Computed values

compound, case, theory, remark, "initial-state Al 2p ΔBE referenced to the defect-free host (1 atom, distance to defect center 3.9 Å, algebraic minimum over 2 nonequivalent sites at that distance) [eV]", "Al 2p BE shift vs. defect-free bulk in the initial-state approximation (single atom 3.9 Å from the defect centre, higher-valued of 2 environments at this distance) [eV]", "aluminum 2p initial-state chemical shift in binding energy, referenced to the perfect lattice and averaged over the 2 atoms in the lower-valued of 2 distinct sets lying 4.5 Å from the centre of the defect [eV]", "average initial-state Al 2p core-level shift (CLS, binding-energy scale) from pristine bulk for 2 atoms in the shell 4.5 Å from the defect center, higher in value of the shell's 2 environments [eV]"
AlN, "Ga at the Al position complexed with Zr at the Al position, charge +1", DFT (r2SCAN), "such values missed their lab check, which had only other elements", 0.34, 0.54, 0.28, 0.53